Calculated properties

O2_ads → 2 O_ads on Ru(0001) (preadsorbed acac, 2.5 nm⁻²), 1.59 nm² cell, acac: acetylacetonate by optB88-vdW//rev-vdW-DF2 (remark: the same calculation in rev-vdW-DF2 missed its lab check on clean surfaces' barriers; the barrier may be far too high, as the top wasn't joined to the reactant; no saddle, as the path falls straight to the products) → maximum energy along the proposed path relative to the separately adsorbed products 3.76 eV